Simulation summary

| Compound | Space group | System | Theory | Remark | Vacancy trapping energy of interstitial sulfur neglecting zero-point energy (positive when trapping is favorable) [eV] | S–vacancy binding energy (relative to interstitial S, positive for attraction, with r2SCAN ZPE correction) [eV] |
|---|---|---|---|---|---|---|
| TiC | Fm-3m, no. 225 | bound S–vacancy pair, with the vacancy on the C site,, S next to 6 Ti | PBEsol on rescaled r2SCAN geometries | not checked against measurements; the lowest interstitial has a host atom off its site, which may take a high barrier to reach; in the undisturbed crystal it would dissolve less, bind to vacancies much more strongly and perhaps move faster | 3.72 | 3.72 |